First-principles data

DFT (r2SCAN) gives Mg2Ti2KrF14 (space group No. 2) an average sound velocity vm of 2.41 km/s, a maximum speed of sound in any direction of 5.63 km/s, a slowest speed of sound in any crystal direction of 1.35 km/s, a polycrystalline specific acoustic impedance ρv_L of 10.4 MRayl and a minimum lattice thermal conductivity at room temperature (Cahill model) of 0.70 W/m·K.